DFT results

At the DFT-PBEsol level, the (010) surface of MgSiP2 [Pna21] (4.0 Å film) (remark: doubtful: it includes the strain energy of another functional's geometry) shows an E_surf of 0.70 J m⁻². According to DFT (LDA), the (100) face of titanium tantalum silicide (TiTaSi2) [#71] (t_film = 8.9 Å) (remark: doubtful: it includes the strain energy of another functional's geometry) has an E_surf of 2.43 J m⁻².